Calculated properties

crystal	case	theory	remark	result
an extra Re atom in amorphous Zr41Si11N48	relaxed from the largest voids, mean over sites	RPBE on r2SCAN geometries	the same calculation in r2SCAN missed its lab check; a learned potential made the glass; some hops don't start from their lowest state; single hops understate the barrier to diffusion	E_m of the easiest single hop 1.26 eV; transition-state solution energy for the easiest hop, relative to bulk rhenium 3.07 eV
vanadium interstitial in amorphous Ni₅₅W₄₅	largest-void insertion with ionic relaxation, mean of the per-site values	DFT (r2SCAN)	this method missed its lab check; a learned potential made the glass; single hops understate the barrier to diffusion	E_m of the easiest single hop 2.44 eV